We ran r2SCAN meta-GGA on the (110) surface of Sc-Zn-Al compound Sc<sub>3</sub>ZnAl<sub>2</sub> (#123) (9.3 Å slab) and found that its vacuum work function is 3.72 eV. We ran rev-vdW-DF2 on the (110) surface of V-Ru-Co-Ga compound VRuCoGa (#99) (4.2 Å slab) and found that its vacuum work function is 5.04 eV. When Rb<sub>2</sub>TaF<sub>2</sub>Br<sub>4</sub>(110) (#12) (17.8 Å slab) is calculated with r2SCAN meta-GGA, the vacuum work function is 3.67 eV. When a (110) film of NiAl5 (about 8 Å thick, with Cu for the outermost Al) is calculated with DFT (PBEsol), the vacuum work function is 4.52 eV. When a (001)-cut slab of Ba-Rh-In compound BaRhIn<sub>2</sub> (roughly 8 angstroms thick) is calculated with r2SCAN meta-GGA, the vacuum work function is 3.64 eV. When the (111) surface of Sc-Rh compound ScRh<sub>3</sub> (#221) (4.5 Å slab) is calculated with DFT (PBEsol), the vacuum work function is 4.50 eV. When the (010) surface of Hf2Ta3Si4 (P21/c) (10.2 Å film) is calculated with r2SCAN meta-GGA, the vacuum work function is 3.69 eV. When the (10-10) surface of Ca-Pd-In-Sn compound Ca<sub>2</sub>Pd<sub>4</sub>InSn (#164) (11.8 Å slab) is calculated with AM05, the vacuum work function is 3.02 eV.